Computed values

## interstitial Al in organosilicate glass (SiCOH) where methyl groups number one-third of the Si atoms, charge +1 e, most stable site in each amorphous cell, cell-averaged
DFT (r2SCAN) results
remark: the glass is a bond-switching model
Bader charge of Al: 2.49 e
net spin moment: 0 μB

## adsorbate-free Ru(0001), N atom (in C8H24N4Ta; bonded to 2 C and Ta; N-C 1.44 to 1.46 Å, N-Ta 2.05 Å) of reacted Ta(NMe2)5 (split into C8H24N4Ta (on Ru) and C2H6N (on Ru)), coverage = 0.99/nm2
r²SCAN ΔSCF on r²SCAN+rVV10 geometries results
remark: not checked against measurements; other products may be lower
core-level N 1s binding-energy shift (relative to N bonded to 2 C and Ta in gaseous Ta(NMe2)5, the mean over its unlike such atoms, after adding the adsorbate-free surface's work function): 0.20 eV
initial-state part of the N 1s shift (relative to N bonded to 2 C and Ta in gaseous Ta(NMe2)5, the mean over its unlike such atoms, after adding the adsorbate-free surface's work function): 2.19 eV
final-state (screening) part of the N 1s shift (relative to N bonded to 2 C and Ta in gaseous Ta(NMe2)5, the mean over its unlike such atoms, after adding the adsorbate-free surface's work function): -1.99 eV

## amorphous In-Ga-Zn-O (In:Ga:Zn = 1:1:4), Zn atom (bonded to 4 O; 2.17 Å from the defect) at an O vacancy (charge 0; the missing O was bonded to 1 Ga and 3 Zn; nearest metals Zn at 1.5 Å, Ga at 1.6 Å, Zn at 2.2 Å, Zn at 2.6 Å and Zn at 2.8 Å)
LAK on r²SCAN geometries results
remark: such values missed their lab check; a learned potential made the glass; includes a lasting rearrangement of the glass
quadrupole coupling C_Q of ⁶⁷Zn: -25.3 MHz

## β-Si3N4 (P63/m), Ti_i defect, charge +1, spin 3/2, about S6 symmetry, nucleus: Si with 4 N at 1.72 to 1.76 Å, 3.47 Å from the atom with the most spin, mean of 6 alike
PBEsol on HSE06 geometries results
net spin on the atom (in its Voronoi cell): 0.011 electrons